Computed values

Crystal, Symmetry, Functional, Result
orthorhombic Na5AsSe4Br2, No. 38, "an independent-particle absorption spectrum (r2SCAN, shifted to HSE06's gap)", theoretical absorption onset relative to the band gap 0.58 eV; refractive-index anisotropy at 589 nm 0.091; n(589 nm) 2.10
monoclinic Sr2LaSbO6, No. 14, hybrid DFT (HSE06), E_form -2.67 eV/atom
tetragonal Mg2CdZnSe4, No. 121, Boltzmann equation in r2SCAN, "wave-like tunneling fraction of the lattice thermal conductivity at 300 K from the Boltzmann transport equation with r2SCAN 1.20 %; lattice thermal conductivity anisotropy ratio κ_max/κ_min at 300 K (BTE, r2SCAN) 1.23; r2SCAN BTE phonon thermal conductivity κ_ph in the direction of poorest heat conduction at 300 K 6.60 W/m-K; r2SCAN Boltzmann-equation mean phonon linewidth relative to frequency at 300 K 0.87 %; r2SCAN direction-averaged lattice thermal conductivity κ_L at 300 K 7.6 W/m-K"
triclinic CuV(PO4)2, No. 2, r2SCAN+U, site magnetic moment (max.) 0.81 μ_B; μ_0M 0.00 T; energy of the lowest non-ferromagnetic order relative to the ferromagnetic state -19 meV per magnetic atom
rhombohedral rubidium bromate, No. 160, hybrid DFT (HSE06), "theoretical smallest direct band-gap energy E_g,dir 5.40 eV"
trigonal CdSb4Te7, No. 164, r2SCAN+D4, ρ_calc 6.41 g cm⁻³; ΔE vs. competing phases 13 meV/atom
tetragonal calcium lanthanum sulphide, No. 122, DFT (r2SCAN), average volume per atom 23.6 A^3/atom
hexagonal HoFe3Ge2, No. 194, "r2SCAN+DMFT at 600 K with a fixed double counting, paramagnetic, with an assumed rate for phonons", DMFT-calculated specific electrical resistance at 600 K 209 μΩ cm; S(600 K) from paramagnetic DMFT -25 μV K⁻¹